## Ag2TlAlS4 (I-4), mercury at the silver position (site 1 of 2), 1 in every 8 substituted
r²SCAN results
ΔE_sub: 0.76 eV

## B2 ScPt, (110) surface, 11.5 Å thick
rev-vdW-DF2 results
remark: doubtful: it includes the strain energy of another functional's geometry
surface energy γ: 1.41 J/m²

## TiMo3S2Se6 (Cm), phosphorus at the sulfur position (next to 1 Mo and 2 Ti), 1 in every 4 substituted
rVV10 results
electronic DOS in a window of about ±0.4 eV centered on the Fermi energy: 0.393 states/eV per atom

## MnGaSi (I4/mmm)
PET-OMat-S (machine-learned potential) results
volume: 13.6 Å³/atom